Calculated properties

When dissociative electron capture by gaseous ClO2F to give ClOF⁻ and atomic oxygen is calculated with ωB97M-V//ωB97X-D3(BJ) (remark: not checked against measurements), the thermochemical onset at 0 K is 0.04 eV. We ran B2GP-PLYP-D3(BJ)//ωB97X-D3(BJ) on the dissociative (e,2e) reaction of gas-phase CFI leading to neutral CI and the F⁺ ion (remark: this method's mean absolute error is over its lab check's limit) and found that its thermochemical onset at 0 K is 22.21 eV. We ran PBE0-D3(BJ)//ωB97X-D3(BJ) on gas-phase SH⁺ formation via e⁻ + Si(SH)2 → Si(SH) + SH⁺ + 2e⁻ (remark: not checked against measurements) and found that its thermochemical onset at 0 K is 13.88 eV. We ran B2GP-PLYP-D3(BJ)//ωB97X-D3(BJ) on the gas-phase dissociative electron attachment e⁻ + TeH(OMe) → Te(OMe)⁻ + H (remark: not checked against measurements) and found that its thermochemical onset at 0 K is 0.70 eV. When the gas-phase dissociative electron attachment e⁻ + BH2(iPr) → BH(iPr) + H⁻ is calculated with CCSD(T)//ωB97X-D3(BJ) (remark: not checked against measurements), the thermochemical onset at 0 K is 3.72 eV. We ran ωB97M-V//ωB97X-D3(BJ) on the gas-phase dissociative ionization e⁻ + BMe2(NEtMe) → BMe(NEtMe) + CH3⁺ + 2 e⁻ (remark: not checked against measurements) and found that its thermochemical onset at 0 K is 14.16 eV. We ran ωB97M-V//ωB97X-D3(BJ) on the process BeI(g) + e⁻ → Be⁺(g) + I(g) + 2e⁻ (remark: not checked against measurements) and found that its thermochemical onset at 0 K is 11.16 eV. When the gas-phase dissociative ionization e⁻ + SiH3(NHtBu) → SiH2(NHtBu) + H⁺ + 2 e⁻ is calculated with CCSD(T)//ωB97X-D3(BJ) (remark: not checked against measurements), the thermochemical onset at 0 K is 17.43 eV. When the formation of the NH3⁺/HfF4⁻ ion pair in electron collisions with free HfF4(NH3) molecules is calculated with r2SCAN-D4//ωB97X-D3(BJ) (remark: not checked against measurements), the thermochemical onset at 0 K is 10.51 eV. When the gas-phase ion-pair formation e⁻ + HCOCl → HCO⁺ + Cl⁻ + e⁻ is calculated with PBE0-D3(BJ)//ωB97X-D3(BJ) (remark: not checked against measurements), the thermochemical onset at 0 K is 8.47 eV. We ran r2SCAN-D4//ωB97X-D3(BJ) on the electron-induced dipolar dissociation of gaseous TiOBr into O⁻ and TiBr⁺ (remark: not checked against measurements; an electronic state is unsure) and found that its thermochemical onset at 0 K is 12.63 eV. When dissociative electron capture by gaseous TaCl4Br to give TaCl3Br⁻ and atomic chlorine is calculated with r2SCAN-D4//ωB97X-D3(BJ) (remark: not checked against measurements; a ground state's spin is unsure), the thermochemical onset at 0 K is 1.97 eV. We ran ωB97M-V//ωB97X-D3(BJ) on neutral loss of OH on electron ionization of gaseous Sc(OH)3 (products: Sc(OH)2⁺ + OH + 2 e⁻) (remark: not checked against measurements) and found that its thermochemical onset at 0 K is 11.38 eV. When the gas-phase dissociative ionization e⁻ + Ti(NMe2)(OH)2 → Ti(NMe2)(OH) + OH⁺ + 2 e⁻ is calculated with ωB97M-V//ωB97X-D3(BJ) (remark: not checked against measurements), the thermochemical onset at 0 K is 18.24 eV. When the formation of the AsH3⁺/TiF4⁻ ion pair in electron collisions with free TiF4(AsH3) molecules is calculated with r2SCAN-D4//ωB97X-D3(BJ) (remark: not checked against measurements), the thermochemical onset at 0 K is 8.70 eV. When the electron-induced dipolar dissociation of gaseous WBr2 into Br⁻ and WBr⁺ is calculated with r2SCAN-D4//ωB97X-D3(BJ) (remark: not checked against measurements), the thermochemical onset at 0 K is 8.47 eV. We ran B2GP-PLYP-D3(BJ)//ωB97X-D3(BJ) on the gas-phase dissociative ionization e⁻ + AsH(NHMe)2 → As(NHMe)2 + H⁺ + 2 e⁻ (remark: not checked against measurements) and found that its thermochemical onset at 0 K is 16.43 eV. We ran PBE0-D3(BJ)//ωB97X-D3(BJ) on dissociative electron capture by gaseous IrCl2(NH2) to give IrCl(NH2)⁻ and atomic chlorine (remark: not checked against measurements) and found that its thermochemical onset at 0 K is 1.11 eV. We ran ωB97M-V//ωB97X-D3(BJ) on the gas-phase dissociative electron attachment e⁻ + GeMe3(OtBu) → GeMe3⁻ + OtBu (remark: not checked against measurements) and found that its thermochemical onset at 0 K is 2.80 eV. We ran PBE0-D3(BJ)//ωB97X-D3(BJ) on the gas-phase dissociative ionization e⁻ + AlCp → Al + Cp⁺ + 2 e⁻ (remark: not checked against measurements) and found that its thermochemical onset at 0 K is 12.22 eV. We ran r2SCAN-D4//ωB97X-D3(BJ) on the gas-phase EI fragmentation SbOBr2 + e⁻ → [SbOBr]⁺ + Br + 2e⁻ (remark: not checked against measurements) and found that its thermochemical onset at 0 K is 11.07 eV. When the gas-phase EI fragmentation ScCl3 + e⁻ → [ScCl2]⁺ + Cl + 2e⁻ is calculated with ωB97M-V//ωB97X-D3(BJ) (remark: not checked against measurements), the thermochemical onset at 0 K is 12.27 eV. We ran PBE0-D3(BJ)//ωB97X-D3(BJ) on the gas-phase dissociative electron attachment e⁻ + Mo(O)H2 → MoH2⁻ + O (remark: not checked against measurements) and found that its thermochemical onset at 0 K is 5.18 eV. When the gas-phase ion-pair formation e⁻ + HfF2(NMe2)2 → HfF2(NMe2)⁺ + NMe2⁻ + e⁻ is calculated with ωB97M-V//ωB97X-D3(BJ) (remark: not checked against measurements), the thermochemical onset at 0 K is 10.38 eV.